At the r²SCAN+rVV10 level, Ag(100) [Fm3̄m] on top of Ba₂ZnN₂(001) [I4/mmm] shows a shortest nearest-neighbour distance across the interface of 3.66 Å and an interfacial dipole shift of 2.62 eV. According to r²SCAN+rVV10, Im-3m Ta(110) on Pna21 ZnCl2(110), fit 3 has a shortest nearest-neighbour distance across the interface of 2.50 Å and an interfacial dipole shift of -0.487 eV. At the r²SCAN+rVV10 level, P-3m1 HfS2(0001) on 6H SiC(10-10), fit 3 shows a shortest nearest-neighbour distance across the interface of 1.86 Å. At the r²SCAN+rVV10 level, P63/mcm Y5Si3(10-10) on P63/mmc AgAlO2(10-10) shows a shortest nearest-neighbour distance across the interface of 2.09 Å and an interfacial dipole shift of -1.31 eV.